Computed values

With HSE06+D3, we obtain for rhombohedral Sb a calculated bandgap energy of 0.00 eV. Measurements on Sb (amorphous) find a band gap of 0.1 eV.
With hybrid DFT (HSE06), we obtain for C15 HfMo2 an a of 7.506 angstrom. Experiment gives it a = 7.562 Å (MgCu2 type).